Simulation summary

With PBEsol on HSE06 geometries, we obtain for interstitial H (charge +1; 1.7 Å into the amorphous SiO2 from the interface; nearest its centre are H at 0.0 Å, O at 1.0 Å and Si at 2.3 Å) in a stack of a-HfO2/a-SiO2 stack (remark: atoms' shifts narrowly missed their lab check; one small model of the interface) an initial-state Si 2p XPS shift produced by the defect at a single atomic site 3.2 Å from its center of 0.30 eV, an initial-state O 1s XPS shift produced by the defect at a single atomic site 3.4 Å from its center of 0.50 eV, an initial-state O 1s XPS shift produced by the defect at a single atomic site 3.5 Å from its center of 0.33 eV and an initial-state O 1s XPS shift produced by the defect at a single atomic site 3.6 Å from its center of 0.27 eV. Calculations on fcc Cu(110) under a thin melt-quenched TiN layer (layer of 44 atoms per nm², mean of 2 samples, 108 Å² surface cell) with PBEsol + Boltzmann transport (remark: the same calculation in r2SCAN missed its lab check; a learned potential made the layer; so thin a layer can crystallize, which makes the result depend on the cell) yield a fraction of drift momentum lost in surface scattering, 1 - p (0 if specular) of 0.887, a resistivity increase due to surface scattering times film thickness, per surface, for thick films, averaged over the direction of current flow of 11.62 μΩ cm nm, a surface-scattering contribution to the resistivity–thickness product per surface, thick-film limit, current along [1-10] of 11.22 μΩ cm nm and a surface-scattering contribution to the resistivity–thickness product per surface, thick-film limit, current along [001] of 12.03 μΩ cm nm. With r2SCAN+rVV10, we obtain for one Ir atom on free-standing monolayer h-BN with a Stone-Wales defect (at the transition state for passing through) (remark: the atom heals the defect) an energy cost of deforming the sheet of 1.58 eV. With r2SCAN on r2SCAN+rVV10 geometries, we obtain for a free-standing (112) film of 8 cation layers cut from tetragonal (P42/nmc) ZrO2 (indexed on a 3.6 × 3.6 × 5.2 Å cell, in-plane lattice relaxed, with areas as cut, bare) (remark: not checked against measurements; the film left that phase as it relaxed, and what it became depends on the search) a surface excess energy per unit area relative to the parent crystal, averaged over both sides of 1.289 J/m^2, an E_rel (reference: bulk monoclinic P21/c) of 451.7 meV per cation and an absolute difference in E_vac between the top and bottom surfaces of 0.00 eV. With harmonic transition-state theory on optB88-vdW//rev-vdW-DF2, we obtain for breakdown of CH2CN already adsorbed on Co/Si-terminated CoSi(100) into CH2* and CN* (remark: the same calculation in rev-vdW-DF2 missed its lab check on barriers) a log10(kf/s⁻¹) at 200 °C of 2.2, a log10(kf/s⁻¹) at 300 °C of 4.0, a log10(kf/s⁻¹) at 400 °C of 5.2 and a 300 °C reverse rate constant per site at unit coverages, log10(k/s⁻¹) of 6.5. With r2SCAN, we obtain for the (110) cubic CTi surface [Fm-3m, cubic] (C atom 1.37 Å beneath the outermost atom of a slab with a stepped cut, thickness 15.3 Å, in-plane cell 4.33 Å × 6.12 Å) a Bader effective charge Q of -1.68 e and a shortest carbon-titanium distance of 1.984 angstrom. Calculations on perovskite SrTiO3 with 1 Ca for Ti and 1 O vacancy in 4 formula units (lowest arrangement found, stress-free, space group Cm) with r2SCAN+rVV10 (remark: not checked against measurements; the perovskite cell is partly reconstructed) yield a Ti-site ECoN of 5, a maximum atomic displacement of Ti relative to its ideal position of 0.32 angstrom, a mean calcium–ligand distance of 2.280 angstrom, a shortest nearest-neighbour bond length at Ca sites of 2.182 angstrom, a Ca-site ECoN of 4.7 and a maximum atomic displacement of Ca relative to its ideal position of 0.26 angstrom. With ωB97M-V//ωB97X-D3(BJ), we obtain for the gas-phase EI fragmentation Hf(NH3) + e⁻ → [NH3]⁺ + Hf + 2e⁻ (remark: not checked against measurements; an atom's spin-orbit lowering may be too small) a minimum energy thermochemically required for the reaction at 0 K of 10.64 eV. With HSE06 on r2SCAN geometries, we obtain for a Ga atom (bonded to 5 O at 1.92 to 2.04 Å) in amorphous In-Ga oxide (In:Ga = 3:1) (defect-free, quenched sample 1) (remark: such values missed their lab check; a learned potential made the glass) a ⁷¹Ga quadrupolar coupling constant C_Q of 16.3 MHz. Calculations on Si-H oxidation of Si(OH)3-H by H2O2(aq) (3 additional explicit water molecules, 1 M etchant, stepwise oxidation) with ωB97M-V/SMD//B3LYP-D4 (remark: this method missed its lab check) yield a ΔGRC relative to isolated reactants (T = 25 °C) of 19.0 kJ mol⁻¹, a relative Gibbs energy of TS1 (Si-O bond forming and H transfer, 25 °C, separated reactants taken as zero) of 76.4 kJ mol⁻¹, a ΔG(separated reactants → intermediate adduct) at 25 °C of 75.1 kJ mol⁻¹, a Gibbs free energy change from the separate reactants to transition state 2 (O–H bond formation, Si–H and O–O bond rupture, H transfer) at 25 °C of 128.3 kJ mol⁻¹ and a ΔGPC relative to isolated reactants (T = 25 °C) of -433.7 kJ mol⁻¹. Calculations on Re on Hf's site in monoclinic HfO2 [P21/c] (net spin 2 μB at charge +1 and 3 μB at charge 0) with HISS (remark: a lower electronic state was found; such barriers missed their lab check, and real ones can be far lower) yield a classical barrier to electron trapping by the defect in charge state +1, from configuration-coordinate curves of 0.42 eV and a Marcus barrier height for electron trapping at the defect with charge +1 of 0.36 eV. With r2SCAN, we obtain for an O vacancy holding one H in amorphous In-Ga oxide (In:Ga = 1:2) (mean over sites) (remark: a learned potential made the glass; not checked against measurements; the RPA puts such levels lower in energy; some of its traps are shallow in r2SCAN, and may ionise in a larger cell) an E_CBM - E(+/-) of -0.78 eV and a depth of the ε(+1/-1) transition level below the CBM, after any downhill hop at each charge of -0.86 eV.